Calculated properties

HSE06 predicts that a-InGaZnO4 containing one V_O (mean over 4 sampled sites with 2 In + 2 Zn around O, Fermi level at the conduction band bottom, relative to ½O2) (remark: a learned potential made the glass; not checked against measurements) has a formation energy in charge state +2 of 3.00 eV.
r2SCAN on r2SCAN+rVV10 geometries gives an N atom (bonded to 2 C and Si, and to Ti of the surface; one of 2 alike) of intact adsorbed SiMe2(NMe2)2 on bare TiN(100) (coverage 0.86 per nm²) (remark: the hole is probably overscreened in this small cell) a net Bader charge of the core-ionized nitrogen atom, core-hole charge included of -1.31 e and a change in adsorbate Bader electron population from the ground state to the core-hole state (overestimates electron transfer) of 0.49.
r2SCAN on HSE06 geometries predicts that a vacancy–silicon defect pair (VO–SiHf) in baddeleyite-type hafnium dioxide (charge -1, spin 1/2, on the O site with 3 Hf at a mean 2.08 Å, about C1 symmetry, nucleus: O with 3 Hf at 2.06 to 2.11 Å, 2.83 Å from the atom with the most spin) has a ¹⁷O NQCC of 1.07 MHz and a site spin magnetisation (Voronoi-cell integration) of 0.044 electrons.
PBEsol predicts that Sc-doped, O-deficient Pca2_1 ZrO2 with Sc on 6.25% of cation sites and O vacancies on 1.56% (charge-compensating) plus 1.56% (uncompensated) of the O sites (fully relaxed (zero stress), one Zr30Sc2O62 SQS realization, single ferroelectric domain, Voigt axes 1 ∥ long lattice vector and 3 ∥ P counted from fluorite) (remark: not checked against measurements) has an e33 of -1.52 C/m², an e31 of -1.13 C/m², an e32 of -1.53 C/m², an e15 of -0.17 C/m² and an e24 of 0.80 C/m².
r2SCAN+rVV10 gives t-phase Hf0.5Zr0.5O2 (P42/nmc) with 6.25% Ga (cation-site basis) and 1.56% compensating O vacancies (O-site basis) (coherent with the (001) plane of the polar phase at -2% biaxial strain, in its own most stable orientation, one SQS supercell (Hf15Zr15Ga2O63)) (remark: the tetragonal cell is distorted, and is tetragonal only on average) a mean Bader net atomic charge on gallium of 1.99 e, a mean Bader net atomic charge on hafnium of 2.72 e, a mean Bader net atomic charge on zirconium of 2.69 e and a mean Bader net atomic charge on oxygen of -1.35 e.
PBEsol on HSE06 geometries gives hydrogen in an interstitial position (H_i) in 3C-carborundum in F-43m, No. 216 (3C polytype, charge 0, spin 1/2, about Cs symmetry, nucleus: Si with 1 H at 1.66 Å and 3 C at 1.82 Å, with the most spin) (remark: this charge is never the stable one; the cell is far too small for this state) a site spin magnetisation (Voronoi-cell integration) of 0.090 electrons.
r2SCAN ΔSCF on r2SCAN+rVV10 geometries gives a surface Al atom (bonded to 3 O, and to Cl of the adsorbate; 0.7 Å above the adsorbate-free surface's top heavy atom; one of 2 alike) beside reacted BCl3 (split into BCl2 (on Al and O) and Cl (on Al)) on bare α-Al2O3(0001) (coverage 0.73 per nm²) (remark: its lab check passed, but had no case like this; its calibration, in a metal, may not carry over; other products may be lower) an Al 2p3/2 BE (vs. E_vac of the adsorbate-free surface, one-point calibration to experiment) of 78.66 eV.
LC-ωPBE-D3(BJ)/SMD//B3LYP-D4 gives the aqueous reaction SiH(OH)2-NHSiH3 + OH⁻ (Si–N scission, SiN_x cluster model) (3 added explicit waters, c(etchant) = 1 mol/L, associative path instead of the lowest path located) (remark: this method missed its lab check; ωB97M-V's Si-N barriers are far below those from measured etch rates) an effective activation Gibbs energy at 25 °C (maximum rise above the lowest preceding minimum, reactants included) of 46.7 kJ mol⁻¹.
HSE06 predicts that the silicon self-interstitial (Si_i) in beta-trisilicon tetranitride (N↑ − N↓ equivalent to 0 μB at q = -2 and 1 μB at q = -3) has a mass-weighted lattice relaxation ΔQ between the -2 and -3 charge states of 5.74 amu^½ Å and a largest single-atom relaxation between charge states -2 and -3 of 0.53 Å.
r2SCAN gives a sulfur–carbon defect pair (SO–CSi) in α-quartz silicon(IV) oxide (charge +1, C1 symmetry, local vibrational mode: the 2nd highest of 2) (remark: its lab check passed, but had no case like this) a harmonic wavenumber of 1483 cm^-1 and a harmonic frequency with ¹³C substituted for ¹²C at the defect C atom of 1444 cm^-1.
r2SCAN gives a Zn atom (neighbours O at 1.94, 1.98 and 2.04 Å; nearest metal Zn at 2.82 Å; 1.9 Å from the defect) with the most spin in its sphere at an O vacancy (charge +1; the missing O was bonded to 1 In and 3 Zn; nearest metals Zn at 1.9 Å, Zn at 1.9 Å, Zn at 2.5 Å, In at 2.6 Å and In at 3.3 Å) in amorphous indium zinc oxide with an atomic In:Zn ratio of 1:3 (remark: a learned potential made the glass; it may ionize in a larger cell; this form is never the stable one in HSE06) a s-channel spin population in the atom's projector augmented-wave sphere of 0.049 electrons, a p spin population ρp inside the atom's PAW sphere of 0.043 electrons and a d contribution to the atomic spin moment inside the PAW sphere of 0.002 electrons.
r2SCAN predicts that hydrogen interstitial defect in amorphous In-Ga-Zn oxide of metal composition In:Ga:Zn = 2:1:1 (171-atom supercell, sample 6, EF at the CBM, referenced to ½H2) (remark: a learned potential made the glass; not checked against measurements) has a minimum formation energy among the sites for charge +1 of -1.25 eV and an energy of formation at the most favourable site (charge -1, only the hydride included at -1) of 1.15 eV.
PBE0-D3(BJ) predicts that gaseous Te(iPr)Cl has a dipole moment of 2.84 D, a HOMO eigenvalue of -6.11 eV, a calculated HOMO-LUMO separation of 4.01 eV, a zero point energy of 248.3 kJ mol⁻¹, a standard absolute molar entropy, 298 K of 372 J/(mol K) and a harmonic wavenumber of the strongest infrared band of 3034 cm^-1.
r2SCAN predicts that monoclinic (P21/c) ZrO2 with Al on 6.25% of the cation sites and compensating vacancies on 1.56% of the O sites (clamped to the polar phase's (111) plane at +3% biaxial strain, in its own lowest orientation, one quasi-random Zr30Al2O63 cell) (remark: not checked against measurements) has a min(apc, bpc, cpc) of 5.016 Å, an intermediate pseudo-cubic cell parameter of 5.180 Å and a pseudocubic long-axis length of 5.321 Å.
harmonic transition-state theory on optB88-vdW//rev-vdW-DF2 predicts that SiCl3N(C(CH3)(NCH3))(CH3)* → Me-amd* + SiCl3* on the Si-terminated CoSi2(111) surface (Me-amd: N,N'-dimethylacetamidinate) (remark: the same calculation in rev-vdW-DF2 missed its lab check on barriers; a lower, chelated state may have been missed; only an estimate, as no saddle converged) has a log10 of the rate constant of the forward reaction in s⁻¹ at 200 °C of 6.6, a log10 of the rate constant of the forward reaction in s⁻¹ at 300 °C of 8.1 and a log10 of the rate constant of the forward reaction in s⁻¹ at 400 °C of 9.2.
rev-vdW-DF2 gives the reaction CH3CO* → CH2CO* + H* on Ru(10-15) a C-H separation at the saddle point for the dissociating bond of 1.52 Å, an abs(ν_imag) at the TS, rigid slab of 897 cm^-1, a q_Bader(ads) at the TS of -0.77 e and a ZPVE correction to the forward barrier height of -0.14 eV.
PBE0-D3(BJ)/SMD//B3LYP-D4 gives the aqueous cleavage of the Si-N bond of Si(NH2)3-NHSi(CH3)3 (a cluster model of SiCN) by acid hydrolysis with H3O⁺ (3 further explicit waters, etchant at 1 mol/L, associative path) (remark: this method missed its lab check; in ωB97M-V/SMD it lies below a neighboring minimum, so is no barrier from that side) a G_rel of the 4th TS (H transfer, 25 °C, zero at separated reactants) of -50.5 kJ mol⁻¹.
DD-PBE0 on HSE06 geometries predicts that a manganese–boron defect pair (Mn_i–B_Si) in diamond cubic elemental silicon (charge 0, spin 2, about Cs symmetry, nucleus: Si with 4 Si at 2.36 to 2.41 Å and 1 Mn at 2.76 Å, 2.76 Å from the atom with the most spin) (remark: the isotropic part lacks core polarization) has an isotropic hyperfine interaction with the ²⁹Si nucleus of -5.23 MHz and a b(²⁹Si) (A∥ = a + 2b) of -1.63 MHz.
r2SCAN+rVV10 gives orthorhombic Pca2_1 ZrO2 doped with Sn on 3.12% of the cation sites, with uncompensated vacancies on 1.56% of the O sites (stress-free, one Zr31SnO63 SQS, homogeneous ferroelectric reversal, oxygen shifting across the cation planes via the Pbcm phase) a V/N_cation at the transition state of 33.10 Å3 and a calculated band gap (at the transition state) of 3.1 eV.
r2SCAN + transition-state theory gives an O vacancy in amorphous In-Ga-Zn oxide (In:Ga:Zn = 4:2:3) (168-atom sample no. 2) (remark: a learned potential made the glass; not checked against measurements) a lg(D / cm² s⁻¹) at 100 °C for q = +2 of -15.1, a lg(D / cm² s⁻¹) at 200 °C for q = +2 of -12.1, a lg(D / cm² s⁻¹) at 300 °C for q = +2 of -10.2 and a lg(D / cm² s⁻¹) at 400 °C for q = +2 of -8.9.
binary-encounter-Bethe (BEB) theory on Hartree-Fock orbitals with an ωB97M-V threshold gives gaseous HfF2(NMe2)2 (name: bis(dimethylamido)difluorohafnium) (remark: not checked against measurements; Hartree-Fock's electronic state may differ from DFT's) a Maxwellian EII rate coefficient at kT_e = 2 eV of 4.7e-16 m³/s, a Maxwellian EII rate coefficient at kT_e = 3 eV of 3.4e-15 m³/s, a Maxwellian EII rate coefficient at kT_e = 5 eV of 2.2e-14 m³/s and a Maxwellian EII rate coefficient at kT_e = 10 eV of 1.2e-13 m³/s.
r2SCAN predicts that hydrogen interstitial defect in amorphous In-Ga-Zn oxide of metal composition In:Ga:Zn = 2:3:1 (Ga–H–Ga bridge in charge state -1, bonds of 1.54 and 1.92 Å, min. H···O separation 2.38 Å) (remark: a learned potential made the glass; this method's wavenumbers just missed their lab check) has a frequency of the highest harmonic H mode of 2074 cm^-1 and a net Bader charge of H of -0.40 e.
ωB97M-V/SMD//B3LYP-D4 predicts that H3O⁺-mediated Zr–O bond hydrolysis in ZrF3–OZr(OH)3 (ZrO2 cluster model) in aqueous solution (explicit solvation by 3 extra waters, 1 molar etchant, hydrolytic mechanism) (remark: this method missed its lab check; the metal has fewer neighbors than in many solids, so may react far more easily than its film; the metal may hold too few waters; ωB97M-V's barriers on metals are below measured ones; forms with a further bridge, which can be much lower, were left out) has an effective activation Gibbs energy at 25 °C (maximum rise above the lowest preceding minimum, reactants included) of 52.6 kJ mol⁻¹ and a lg(k/s⁻¹) per bond from Eyring theory at 25 °C and c(etchant) = 1 mol/L of 3.6.
rev-vdW-DF2 predicts that a layer of Ir adatoms on Si-terminated IrSi (011) (axes b < a < c) (in-plane cell area 1.57 nm²) (remark: not checked against measurements; the surface itself rearranges; lies above a mixture of thinner and denser layers in rev-vdW-DF2; may be far too high, as forms that rebuild the surface were set aside) has an average formation energy per adsorbate with respect to solid Ir, 10.2 adsorbates/nm² of 0.78 eV and an average formation energy per adsorbate with respect to solid Ir, 12.7 adsorbates/nm² of 0.69 eV.
ωB97M-V/SMD//B3LYP-D4 with 12 explicit outer waters plus a DLPNO-CCSD(T) correction found without them gives the ligand-exchange equilibrium [B(OH)3] + H2O2 ⇌ [B(HO2)(OH)2] + H2O in water (ligand, in any protonation state: peroxide) (remark: not checked against measurements, and ωB97M-V/SMD's mean absolute error on binding constants is 1.8 log units) a decimal logarithm of the equilibrium constant K at 25 °C of 0.5.
ωB97M(2)//PBE0-D3(BJ) predicts that the gas-phase reaction RhCp(chd) → RhCp + chd (chd: 1,3-cyclohexadiene) (remark: not checked against measurements) has a BDE_298 of 371.5 kJ mol⁻¹.
rev-vdW-DF2 on r2SCAN+rVV10 geometries predicts that one H2 molecule in BSG (Si30B8O72, B:Si = 4:15) (bottleneck of one cell, ring = 8 Si + 8 O, d(bottleneck center–nearest atom) = 2.09 Å in the unperturbed host, guest–host d_min = 2.41 Å for H···O) (remark: not checked against measurements; the glass is a bond-switching model) has a permeation activation energy EP (maximum along the most favorable pathway through the glass, measured from the free gas) of 0.36 eV and an Ea for diffusion (highest transition state on the easiest route through the glass vs. the most stable site) of 0.47 eV.
a collision-limit estimate on ωB97M-V//PBE0-D3(BJ) predicts that the gas-phase reaction GeMe3(nBu) → GeMe3 + nBu (remark: not checked against measurements) has an upper-bound log10 k(p→∞) at 200 °C, with k in s⁻¹ of -15.6, an upper-bound log10 k(p→∞) at 300 °C, with k in s⁻¹ of -9.3 and an upper-bound log10 k(p→∞) at 400 °C, with k in s⁻¹ of -4.9.
r2SCAN+rVV10//rev-vdW-DF2 predicts that WO3 adsorbed on the W(110) surface (remark: the same calculation in rev-vdW-DF2 missed its lab check on binding energies) has an adsorption free energy in the harmonic approximation at 200 °C and 10 Pa of -5.32 eV, an adsorption free energy in the harmonic approximation at 300 °C and 10 Pa of -5.05 eV and an adsorption free energy in the harmonic approximation at 400 °C and 10 Pa of -4.78 eV.
r2SCAN+rVV10 gives the etch step *AlF + HF(g) → *AlF-F + H (on 1 N) (HF splitting its H-F bond) on F/H-terminated AlN(10-10) (one F per surface Al, one H per surface N) (simulation cell of 0.93 nm²) (remark: the saddle covers only a later part of the step) a calculated E_gap (thin slab, incl. surface states, TS) of 5.25 eV.
B3LYP-D4/C-PCM with 12 explicit outer waters gives the [Pt(C3H4N2)(OH)(H2O)2]⁺ cation in water (square planar, singlet, ligand bound by 1 ring N, protonated at ring N; ligand, in any protonation state: imidazole) a mean Pt–N_ring bond distance of 1.992 Å, a Pt–O(H) bond length (avg.) of 2.006 Å, a mean Pt–O(water) bond distance of 2.088 Å, a number of solute–H···OH₂ hydrogen bonds to the outer waters of 6 and a hydrogen-bond number NHB (donor: outer waters, acceptor: solute) of 3.
r2SCAN-D4//ωB97X-D3(BJ) predicts that the gas-phase dissociative ionization e⁻ + Ta(vinyl)F4 → TaF4 + C2H3⁺ + 2 e⁻ (remark: not checked against measurements) has a thermochemical reaction threshold ΔE(0 K) of 12.02 eV.